1. gaseous Co(Me-amd)(C2H5), Me-amd: N,N'-dimethylacetamidinate: PW6B95-D3(BJ)//ωB97X-D3(BJ) (remark: a ground state's spin is unsure) energy of the doublet relative to the quartet 20.2 kJ/mol
2. gaseous Ir(CH3CH2O)F5: r2SCAN-D4//ωB97X-D3(BJ) (remark: the doublet is spin-contaminated, so the true gap may be twice this; strong spin-orbit coupling is left out) energy of the doublet relative to the quartet 38.4 kJ/mol
3. gaseous Co(EtCp)(HCOO): PBE0-D3(BJ)//ωB97X-D3(BJ) (remark: a ground state's spin is unsure) energy of the doublet relative to the quartet 33.6 kJ/mol
4. gaseous Co(SiCl3)(acac), acac: acetylacetonate: ωB97M-V//ωB97X-D3(BJ) energy of the doublet relative to the quartet 34.3 kJ/mol